{"compound": "CuPt3O6", "space_group": "Cmmm", "method": "r2SCAN", "formation energy per atom [eV atom⁻¹]": -0.65}